DFT results

Task: estimate the r²SCAN result for a sheet of In5GaSe6 (remark: doubtful).
Answer: VBM depth below vacuum 6.10 eV

Q: What does r²SCAN give for ZnIn2Te2Se2 (Fmm2) (remark: doubtful)?
A: The electron effective mass m* is 0.20 m0.

Q: What does PBE+D3 give for a (10-10) slab of indium (P63/mmc) (film 8.7 angstroms in thickness)?
A: The near-Fermi-level density of states (DOS, window half-width ≈ 0.2 eV) is 0.485 states/eV per atom.

Task: estimate the PBEsol result for a (001) slab of FeSi-type chromium monosilicide (film 4.5 angstroms in thickness) (remark: doubtful).
Answer: average distance from each atom to its closest neighbor 2.239 angstrom, film thickness (nucleus to nucleus) 2.730 angstrom and minimum interatomic distance 2.146 angstrom

Q: What does PBE give for Al3B2P2As3 (R3m)?
A: The atomic volume is 18.7 Å³ per atom.

Q: What does PBEsol give for a (11-20) slab of InAlPSb (P3m1) (film 6.4 angstroms in thickness)?
A: The surface energy is 0.59 J/m².

Task: estimate the rev-vdW-DF2 result for Mo2SSeTe2 (P3m1).
Answer: a 3.380 angstrom and length of lattice vector c 26.80 angstrom

Q: What does PBEsol give for indium bismuthide (P4/nmm) (remark: doubtful)?
A: The near-Fermi-level density of states (DOS, window half-width ≈ 0.2 eV) is 0.283 states/eV per atom.

Task: estimate the r2SCAN+rVV10 result for a 2D slab of molybdenum diselenide.
Answer: VBM depth below vacuum 5.58 eV

Q: What does MACE-MPA-0 (machine-learned potential) give for a neutral Al vacancy in wurtzite AlAs (P63mc) (36-atom cell, Al-rich)?
A: The E_form is 3.57 eV.

Q: What does PBEsol+D3 give for a 2D slab of BiSbI6 (R3) (3-layer)?
A: The electron affinity is 3.78 eV.

Task: estimate the WC result for a (10-10) slab of ZrTi2N3 (P-3m1) (film 10.6 angstroms in thickness) (remark: doubtful: it includes the strain energy of another functional's geometry).
Answer: surface energy 2.82 J/m²

Task: estimate the PBE result for Hf5Zr3Si8 (C2).
Answer: density ρ 8.334 g/cm³, average distance from each atom to its closest neighbor 2.579 angstrom, a 8.376 angstrom, unit cell dimension b 9.884 angstrom, length of lattice vector c 7.482 angstrom and β (conventional cell) 116.5 °

Task: estimate the PBEsol result for the (11-20) surface of InAlAsSb (R3m) (6.6 Å film) (remark: doubtful: it includes the strain energy of another functional's geometry).
Answer: surface energy 0.60 J/m²

Task: estimate the PBEsol result for a neutral Sb vacancy in Cu4SbAs (P4mm) (24-atom cell).
Answer: average outward relaxation of the first-neighbor shell around the defect -0.070 angstrom and maximum change in position of a host atom 0.112 angstrom

Task: estimate the PBEsol result for HfTiAg (I4mm).
Answer: atomic volume 18.2 Å³ per atom